First-principles data

otherwise clean GaN(10-10), reaction H* + H* → H2(g) (recombinative desorption) at two bonded surface atoms (Sc-H and N-H), 1.32 nm² cell by transition-state theory on RPBE//r2SCAN+rVV10 (remark: r2SCAN+rVV10 missed its lab check on barriers) → log10 of the rate constant of crossing the barrier in s⁻¹ (700 °C) 9.0, log10 of the rate constant of crossing the barrier in s⁻¹ (900 °C) 9.6, log10 of the rate constant of crossing the barrier in s⁻¹ (1100 °C) 10.1
zinc-blende ZnS (space group F-43m), P on S's site, net spin 0 μB at charge +3 and 1 μB at charge +2 by HSE06 (remark: it has rearranged away from the named sites; one charge is never the lowest (negative U); one vibration describes it poorly; from an extrapolated curve; such barriers missed their lab check, and real ones can be far lower) → classical capture barrier from the configuration-coordinate curves (electron capture at charge +3) 0.53 eV, Marcus capture barrier (electron capture at charge +3) 0.35 eV, Marcus capture barrier (hole capture at charge +2) 0.38 eV
[Ta(C6H10NO4)(OH)2(H2O)](aq), distorted pentagonal bipyramidal, singlet, ligand bound by 2 alcohol O, 1 amine N and 1 carboxyl O; ligand, in any protonation state: bicinate by ωB97M-V/SMD//B3LYP-D4 with no outer waters → HOMO energy -10.057 eV, LUMO energy (may be a diffuse state) 0.761 eV, continuum solvation energy -125.3 kJ/mol, dipole moment 6.14 D
TiN(100) (clean surface), O atom (in CO; bonded to C) of the adsorbed product of the step W(CO)6 → W(CO)5* + CO*, coverage 0.86 per nm² by r2SCAN on r2SCAN+rVV10 geometries (remark: the program warned about the relaxation's electronic state; the product may have lower forms) → Bader charge of O (ground state) -1.11 e, Bader charge of O (with the core hole, counting its charge) -0.73 e, adsorbate's gain of Bader electrons with the core hole (which overstates the charge transfer) 1.05
second transition state in the aqueous cleavage of the Si-Sb bond of SiF3-SbH2 (a cluster model of antimony-doped silicon) by HF, 3 further explicit waters, etchant at 1 mol/L, associative path; at this point: Si-O forms by ωB97M-V/SMD//B3LYP-D4 → Si-Sb Wiberg bond order (bond to the leaving group) 0.89, intrinsic atomic orbital charge on the central Si 1.66 e, intrinsic atomic orbital charge on the leaving Sb 0.07 e, Si-O Wiberg bond order (forming bond) 0.10
non-crystalline Ga2O3, O atom (bonded to 3 Ga; 3.99 Å from the defect) at an O vacancy (charge 0; the missing O was bonded to 3 Ga; nearest metals Ga at 1.4 Å, Ga at 1.7 Å, Ga at 2.3 Å, Ga at 3.0 Å and Ga at 3.6 Å) by LAK on r2SCAN geometries (remark: such values missed their lab check; a learned potential made the glass) → quadrupole coupling C_Q of ¹⁷O 3.54 MHz
bare Ag(111) surface, ordered monolayer of the alcohol C4H10O (R-OH → RO* + ½ H2, R = butyl) by optB88-vdW on rev-vdW-DF2 geometries (remark: not checked against measurements; a small difference, which magnifies errors) → reaction energy per added molecule (on going from 3.97 to 4.63 per nm², negative if favourable) -0.4 eV, reaction energy per added molecule (on going from 4.63 to 5.56 per nm², negative if favourable) 0.0 eV
SiHI2* on Co/Si-terminated CoSi(100) bearing 0.6 pre-adsorbed 1,4-diisopropyl-1,4-diazabutadiene (iPr-dad) molecules per nm², 1.56 nm² cell, iPr-dad: 1,4-diisopropyl-1,4-diazabutadiene by rev-vdW-DF2 (remark: this method missed its lab check on clean surfaces; an adsorbed state may be short-lived; the clean surface's cell may differ in width) → change in adsorption energy from the clean surface (positive if weaker) -0.08 eV
amorphous SiO2 on amorphous InGaZnO4 (model 2), added N atom (bonded to 2 Ga at 1.91 to 1.95 Å, 1 Zn at 1.95 Å and 1 In at 2.17 Å; 2.2 Å into the amorphous InGaZnO4 from the interface) at an O vacancy with added N (charge -1; 2.2 Å into the amorphous InGaZnO4 from the interface) in a stack by r2SCAN ΔSCF on HSE06 geometries (remark: atoms' shifts narrowly missed their lab check; one small model of the interface; includes a wider rearrangement of the stack) → core-level N 1s binding energy (from the valence band maximum of amorphous InGaZnO4, calibrated to one measured line) 394.80 eV
Si(100)-(2×1), with one Br on each dimer atom, etch step (*Si)2SiBr2 + HF(g) → (*Si)SiBr2F + *SiH (HF breaking the Si-Si back bond; once the site has reacted with 1 Br2), 1.18 nm² cell by HSE06-D3(BJ)//r2SCAN+rVV10 (remark: includes the strain of a crowded layer; its k-points omit Γ, so the gap may be too wide; one ligand starts as a bridge to another atom) → calculated gap of the thin slab with its surface states (before the step) 1.85 eV, highest occupied level of the slab (before the step, relative to vacuum) -6.13 eV, lowest unoccupied level of the slab (before the step, relative to vacuum) -4.28 eV, calculated gap of the thin slab with its surface states (at the transition state) 1.70 eV, calculated gap of the thin slab with its surface states (with the products adsorbed) 2.08 eV
Ta substituting for one Co atom in the top layer of Co/Si-terminated CoSi2(110) by BEEF-vdW on rescaled rev-vdW-DF2 geometries (remark: the same calculation in rev-vdW-DF2 missed its lab check on pure metals; reference state: metastable, as the impurity lies lower away from the site) → segregation energy (from the like site 3.8 Å deep, negative if this site is favored) -0.90 eV
reconstructed F-terminated a-SiO2 surface, one impact of a neutral 15 eV Ar atom, incident along the normal, aimed at a point 0.1 Å from the highest atom, which is F, on a line that passes 0.10 Å from F 0.8 Å above the top and 1.02 Å from Si 0.4 Å below the top, slab at 0 K by PBEsol molecular dynamics (remark: not checked against measurements; one trajectory, not a mean; a learned potential made the glass) → relaxed depth of the Ar that stays (below the host's highest atom, negative above it) 0.9 Å, distance from the Ar that stays to the nearest F atom (after relaxing) 3.62 Å, number of the slab's bonds left broken (between the atoms that remain, after relaxing) 1, number of new bonds in the slab (between the atoms that remain, after relaxing) 2
the reaction Ru(chd)(CO)3* → Ru(cyclo[CH2CHCHCHCHCH])(CO)3* + H* on Ru/Si-terminated CsCl-type RuSi(110), chd: 1,3-cyclohexadiene by harmonic transition-state theory on r2SCAN+rVV10//rev-vdW-DF2 (remark: the same calculation in rev-vdW-DF2 missed its lab check on barriers; the barrier may be too low, as DFT didn't follow the whole path; the barrier may be far too high, as the path may not begin at the reactant's lowest pose) → log10 of the forward rate constant in s⁻¹ (200 °C) -7.2, log10 of the forward rate constant in s⁻¹ (300 °C) -3.3, log10 of the forward rate constant in s⁻¹ (400 °C) -0.6, log10 of the reaction probability per collision from the gas (300 °C) -5.3
elementary step CH3CH(CH3)NCHCH3* → CH3CH(CH3)NCCH3* + H* on the Al/Cu-terminated η2-CuAl(001) surface, with cell axes ordered b < c < a by rev-vdW-DF2 (remark: this method missed its lab check) → activation barrier from the adsorbed reactant 0.44 eV, energy of the transition state relative to the gas-phase reactant -1.31 eV
the reaction Rh(Cp)* → Rh* + (Cp)* on Rh(100) by rev-vdW-DF2 → Rh-C distance in the transition state (breaking bond) 3.10 Å, magnitude of the transition state's imaginary frequency (rigid slab) 85 cm-1, net Bader charge on the adsorbate in the transition state -0.27 e, zero-point correction to the forward barrier -0.10 eV
Ga on Si's site near the interface of SiO2 on the polar faces of Al0.25Ga0.75N, 1.8 Å into the amorphous SiO2 from interface 1, the metal face, (0001), of Al0.25Ga0.75N against SiO2, at a site bonded to 4 O by HISS (remark: one site in one model; shallow levels aren't counted) → stable charge with the Fermi level at the VBM of Al0.25Ga0.75N 1 e, stable charge with the Fermi level at the CBM of Al0.25Ga0.75N -1 e
amorphous In-Ga-Zn-O (In:Ga:Zn = 2:3:1), In atom (with a share of the trapped electrons; neighbours O at 2.15, 2.20, 2.33 and 2.57 Å; nearest metal In at 2.88 Å; 3.06 Å from the defect) at interstitial H (charge -1; as a hydroxyl; nearest metals Ga at 2.4 Å, Ga at 2.8 Å, Zn at 2.8 Å, In at 2.9 Å and In at 3.1 Å) by HSE06 on r2SCAN geometries (remark: such values missed their lab check, which had only other elements; a learned potential made the glass; it may ionize in a larger cell; metals trap two of the electrons, and in HSE06 such forms are almost never as stable as charge +1; includes a lasting rearrangement of the glass) → quadrupole coupling C_Q of ¹¹⁵In 200 MHz, field-gradient asymmetry η 0.80
an O vacancy in amorphous In-Ga-Zn oxide (In:Ga:Zn = 2:1:2), mean over samples by HISS + transition-state theory with r2SCAN prefactors (remark: a learned potential made the glass; not checked against measurements) → log10 of the defect's diffusivity in cm²/s (at 100 °C, Fermi level at the conduction band minimum, with trapping at charge 0) -24.5, log10 of the defect's diffusivity in cm²/s (at 200 °C, Fermi level at the conduction band minimum, with trapping at charge 0) -19.5
Ta2AlC (space group P6_3/mmc, No. 194), interstitial nitrogen diffusion, in the slowest direction, along [001] by r2SCAN+rVV10 + harmonic transition-state theory on rescaled r2SCAN geometries and vibrations (remark: not checked against measurements; one saddle of the network is mostly a move of host atoms, with an assumed prefactor) → log10 of the diffusivity in m²/s (100 °C) -93.8, log10 of the diffusivity in m²/s (400 °C) -54.3, log10 of the diffusivity in m²/s (800 °C) -35.9, activation energy of diffusion (Arrhenius slope at 400 °C) 6.57 eV, log10 of the diffusion prefactor D0 in m²/s (400 °C) -5.1
boron diffusion from below toward the Nb(110) surface, 1.6 B atoms/nm², from its most stable site up to 2.15 Å deep to that on the surface by BEEF-vdW + harmonic transition-state theory on rescaled rev-vdW-DF2 geometries and vibrations (remark: not checked against measurements) → log10 of the rate constant in s⁻¹ (200 °C) 3.1, log10 of the rate constant in s⁻¹ (300 °C) 4.8, log10 of the rate constant in s⁻¹ (400 °C) 6.1
hydroxylated MgO(111), with 13.1 bridging OH per nm², band of the antisymmetric Hf-N stretch of N bonded to two C and Hf (mixed with the rock of CH3 bonded to N; one mode per cell) at the reacting site after the step O-H* + Hf(NMe2)4 → O-Hf(NMe2)3* + HNMe2, 0.9 nm² cell by PBEsol (remark: such values missed their lab check in r2SCAN+rVV10; the product may have lower forms) → harmonic wavenumber 475 cm-1
tetragonal (P42/nmc) ZrO2 with uncompensated vacancies on 3.12% of the O sites, clamped to the polar phase's (111) plane at -2% biaxial strain, in its own lowest orientation, Zr32O62 cell by PBEsol (remark: the same calculation in r2SCAN+rVV10 missed its lab check) → energy relative to the polar Pca21 film 0.8 meV per formula unit
bond-breaking step that turns adsorbed HfF4 into adsorbed HfF3 plus fluorine adatom on Hf/N-terminated HfN(100) by harmonic transition-state theory on r2SCAN+rVV10//rev-vdW-DF2 (remark: the same calculation in rev-vdW-DF2 missed its lab check on barriers) → log10 of the forward rate constant in s⁻¹ (200 °C) -0.6, log10 of the forward rate constant in s⁻¹ (300 °C) 1.8, log10 of the forward rate constant in s⁻¹ (400 °C) 3.5, log10 of the backward rate constant in s⁻¹ (300 °C, per site at unit coverages) 4.2, log10 of the reaction probability per collision from the gas (300 °C) 0.0
amorphous In-Ga-Zn oxide (In:Ga:Zn = 5:1:6), Zn atom (bonded to 4 O; 3.15 Å from the defect) at an O vacancy holding one H (charge -1; as H on metal; the missing O was bonded to 2 In and 2 Zn; nearest metals Zn at 1.8 Å, In at 1.9 Å, In at 1.9 Å, Zn at 2.5 Å and Zn at 3.1 Å) by r2SCAN (remark: not checked against measurements; a learned potential made the glass; the structure isn't a minimum in HSE06; metals trap two of the electrons, and in HSE06 such forms are almost never as stable as charge +1; without the cell's charged background, about 0.2 eV higher per unit of positive charge; with the core hole its sign may differ) → initial-state Zn 1s binding-energy shift (relative to its element's mean in the defect-free film) 0.41 eV, initial-state Zn 1s binding-energy shift (relative to the same atom without the defect) 0.05 eV